Calculated properties

PET-OMAD-S (machine-learned potential) predicts that hexagonal Ca3PdAl3Ge2 in P-62m has a formation energy per atom of -0.7 eV atom⁻¹.

HSE06 predicts that a (0 1 0) slab of monoclinic Zr4BTe4 in C2/m (film 5.6 angstroms in thickness) has a calculated electronic band gap of 0.0 eV.

PET-MAD-S 1.6 (machine-learned potential) gives a neutral sodium vacancy in trigonal NaLiBe2P2 in P-3m1 (relative to the pure elements, supercell of 54 atoms) an E_f of 1.7 eV.

BEEF-vdW predicts that CaIr2Si in I41/amd has a density of states within about 0.4 eV of the Fermi energy of 0.471 states/eV per atom.

r²SCAN gives Mg2SiO4 in Fd-3m a conduction-band effective mass of 0.39 m_e.

HSE06 predicts that neutral sulfur on the silicon site in tetragonal Li2RaSiS4 in I-42m (simulation box of 32 atoms) has a calculated widest gap in the density of states around E_F of 1.805 eV and a calculated energy of the lowest unoccupied state relative to the highest occupied state of 1.805 eV.

MS0 predicts that the (100) surface of ZrCo2As2 in P4/nmm (7.9 Å film) (remark: doubtful) has an electron work function of 4.3 eV.

r²SCAN predicts that a (11-20) slab of rhombohedral BaSr2Mg2In2 in R-3m (film 13.0 angstroms in thickness) has a surface formation energy of 0.7 J/m2.

r²SCAN gives a (11-20) slab of rhombohedral HgZnO2 in R-3m (film 9.6 angstroms in thickness) a VBM depth below vacuum of 5.6 eV.

LDA gives a (10-10) slab of C14 NbMn2 (film 12.4 angstroms in thickness) an electron work function of 3.9 eV.

r²SCAN gives monoclinic Lu2TaNbO8 in P2 a volume per atom of 12 A^3/atom.

optB88-vdW predicts that Co3Pt4Cu in P4/mmm has a density of states within about 0.2 eV of the Fermi energy of 1.002 states/eV per atom, a spin polarization ratio near the Fermi energy of -58.82 % and a largest on-site spin moment of 1.866 Bohr magnetons.

GW (G₀W₀@r²SCAN) gives orthorhombic InAlPSb in P2221 (remark: doubtful: differences from other cells or methods may come from unequal k-meshes, smearings or other settings) a calculated widest gap in the density of states around E_F of 0.847 eV and a calculated energy of the lowest unoccupied state relative to the highest occupied state of 0.847 eV.

HISS gives triclinic LuGaB2O5N in P1 (long dopant–dopant distance) (remark: doubtful: it includes the strain energy of another functional's geometry) a pairwise interaction energy ΔE_int (positive = repulsive) of -0.018 eV.

GGA-PBEsol gives the (100) surface of Pd6CuZn2 in Fmmm (4.0 Å film) a density of states within about 0.2 eV of the Fermi energy of 0.887 states/eV per atom.

LDA gives tetragonal AgHg2GaS4 in I-42m a calculated energy of the lowest unoccupied state relative to the highest occupied state of 0.024 eV.

MACE-MPA-0 (machine-learned potential) predicts that a neutral rhodium vacancy in monoclinic La3Rh2Pt7 in C2/m (relative to the pure elements, supercell of 36 atoms) has an E_f of 0.6 eV.

HSE06 predicts that substitutional zinc on the platinum site in orthorhombic TaPt in Pmma (site fraction 1/16) (remark: doubtful: it includes the strain energy of another functional's geometry) has a substitutional energy of 1.6 eV.

PET-OMat-S (machine-learned potential) gives NaAuBr2 in R-3m a volume per atom of 36 A^3/atom.

GGA-PBEsol predicts that substitutional bismuth on the silicon site (5-fold site) in tetragonal TbIrSi3 in I4mm (site fraction 1/15) has a substitutional energy of 2.0 eV.

r²SCAN gives the (11-20) surface of CdGaAsS in R3m (16.2 Å film) a surface formation energy of 0.6 J/m2.

HSE06 gives Mn3Ir2Pt10Ga in Pmm2 (far pair) (remark: doubtful: it includes the strain energy of another functional's geometry) a pairwise interaction energy ΔE_int (positive = repulsive) of 0.141 eV.

GGA-PBEsol gives a (1 0 0) slab of tetragonal UFe2Si2 in I4/mmm (film 3.9 angstroms in thickness) a density of states within about 0.2 eV of the Fermi energy of 0.715 states/eV per atom and a largest on-site spin moment of 0.000 Bohr magnetons.

r²SCAN+D3(BJ) predicts that Te substituting for I in PtBr2I2 in Cmmm (1 in 10) has a total spin magnetic moment of the cell of 1 Bohr magnetons and a largest on-site spin moment of 0.502 Bohr magnetons.

GGA-PBEsol gives a neutral barium vacancy in tetragonal BaMg4GeSi2 in P4/mmm (simulation box of 32 atoms) a density of states within about 0.4 eV of the Fermi energy of 0.232 states/eV per atom.

LDA predicts that a (1 1 0) slab of tetragonal ZrNb4Mn5 in P4/mmm (film 8.6 angstroms in thickness) has a magnetic moment per atom of 0.3 Bohr magnetons per atom.

mBEEF gives trigonal SnPt2Se6 in P-31m a harmonic mean of the directional hole effective masses of 0.706 m_e.

PBEsol+DMFT gives cubic LiCu3MnSe4 in P-43m a maximum long-time d-shell magnetic moment in the paramagnetic phase of 3.495 Bohr magnetons and a largest instantaneous d-shell moment m_inst of 3.700 Bohr magnetons.

WC gives a (11-20) slab of rhombohedral Ga5N2As2Sb in R3m (film 3.7 angstroms in thickness) an EA of 3.6 eV.

HSE06 gives Bi substituting for Sb (site 1 of 2) in Ti11Sb5 in C2 (1 in 10) a substitutional energy of 1.2 eV.

optB86b-vdW predicts that Ca2PdZn7 in P-4m2 (remark: doubtful) has a density of states within about 0.4 eV of the Fermi energy of 0.405 states/eV per atom.

GGA-PBEsol gives a neutral fluorine vacancy (next to 2 Ca, 8 F, 1 La and 1 Na) in trigonal NaCaLaF6 in P3 (relative to the pure elements, supercell of 27 atoms) an E_f of 6.5 eV.